Compound; Symmetry; Case; Functional; Remark; Result
indium sulfide (In₂S₃); -; ultrathin sheet; HSE06@PBE; -; calculated smallest direct gap 1.984 eV
Sc₅N₄P; R3̄m, No. 166; (112̄0) in-plane biaxial strain of +4.5%, no out-of-plane cell relaxation; PBE; -; "density of states within about 0.2 eV of the Fermi level 0.188 states/eV per atom; energy relative to the unstrained cell 57.02 meV/atom; mean in-plane stress, positive in tension 14.45 GPa"
rhodochrosite (manganese carbonate); -; -; HSEsol; -; net magnetic moment 0.0 μB/atom
HfSnO₄; P4/mmm, No. 123; -; r²SCAN; doubtful: it includes the strain energy of another functional's geometry; formation energy -2.7 eV/atom